Ir(EtCp)(COD)/O2 thermal ALD process for Ir on Ir(111), doses: 10 Pa for 2 s then 100 Pa for 10 s, with 5 s purges, cod: 1,5-cyclooctadiene
functional: a mean-field microkinetic model on r²SCAN+rVV10//rev-vdW-DF2 (worse than guessing on published processes)
remark: this model missed its lab check; the model has no sink for the precursor's carbon, so any that stays limits growth; self-limited growth
net growth per cycle (GPC) of Ir at 400 °C: 1.3 atoms/nm²

IrSi growth on Si-terminated IrSi(011) (unit cell with b < a < c) by thermal ALD with IrF6, SiCl4 and H2 dosed in that order, doses: 10 Pa for 2 s then 100 Pa for 10 s then 100 Pa for 10 s, with 5 s purges
functional: a mean-field microkinetic model on r²SCAN+rVV10//rev-vdW-DF2 (worse than guessing on published processes)
remark: this model missed its lab check; saturation is unsure, as dense layers rebuild the surface; no growth of IrSi; that may be false, as this functional puts deposition too far uphill
net growth per cycle (GPC) of Ir at 100 °C: 0.00 atoms/nm²
net growth per cycle (GPC) of Si at 100 °C: 0.00 atoms/nm²
net growth per cycle (GPC) of Ir at 200 °C: 0.00 atoms/nm²
net growth per cycle (GPC) of Si at 200 °C: 0.00 atoms/nm²